[r²SCAN+D3(BJ)-ATM] C2H6S6 [P21/c]: formation energy = -0.01 eV/atom
[r²SCAN] BiO₄Ta [No. 115]: hole mass (harmonic mean over directions) = 0.832 m_e
[TM] B11 TiAu [P4/nmm], +1.5% biaxial strain in the (110) plane: reflectance at 589 nm = 58.74 %, refractive index at 589 nm = 3.381, extinction coefficient at 589 nm = 3.686, refractive index at 193 nm = 1.329, extinction coefficient at 193 nm = 2.076
[PBEsol+DMFT] Fe3CoPd2 [C2/m]: largest lasting moment of a d shell in the paramagnet = 2.538 μB, largest instantaneous moment of a d shell = 2.765 μB
[rSCAN] delta′-NTi₂ [No. 141]: density of states within about 0.2 eV of the Fermi level = 0.427 states/eV per atom
[LDA (VWN)] Tm2O2S [P-3m1]: density of states within about 0.2 eV of the Fermi level = 4.225 states/eV per atom, spin polarisation near the Fermi level = -98.77 %, largest spin moment on one atom = 1.755 μB
[GGA-PBEsol] IrNa₄S₄ [No. 12] (remark: not the ground state): volume = 21.6 Å³/atom
[vdW-DF] Ta4ZnTlC2 [P-6m2]: density of states within about 0.2 eV of the Fermi level = 0.379 states/eV per atom
[PET-OMat-S (machine-learned potential)] Cr3Fe [Pm-3n] (remark: without LO-TO splitting): highest zone-center phonon frequency = 291 cm-1
[PET-MAD-S 1.6 (machine-learned potential)] La₄PSe₃ [No. 139]: bulk modulus = 70 GPa
[HSEsol] chalcopyrite AgInTe₂, (100) plane strained biaxially by +1%, remaining dimensions unchanged: calculated smallest direct gap = 0.832 eV; vs lab value: unstrained AgInTe2 (I-42d): smallest direct gap 1.12 eV (300 K, absorption)
[BEEF-vdW] Fe3Pd [P2/m]: lowest optical phonon at the zone centre (negative if imaginary) = 96.98 cm⁻¹
[r²SCAN] Pb₅S₂Te₄Zn [No. 8] (remark: doubtful): hole mass (harmonic mean over directions) = 0.584 m_e
[PBEsol+DMFT] TiAuGa [P-6m2]: largest lasting moment of a d shell in the paramagnet = 0.401 μB, largest instantaneous moment of a d shell = 1.687 μB, mass enhancement of the quasiparticles = 1.341
[GGA-PBEsol] CsHSe [No. 11]: mean electron effective mass = 0.34 m_e
[DD-PBE0] KCdCrBr6 [P312], +0.5% biaxial strain in the (0001) plane: net magnetic moment = 0.33 μB/atom